{"compound": "Pt4AgTi5", "space_group": "Pmmm", "method": "PBEsol", "ΔE_f [eV atom⁻¹]": -0.73}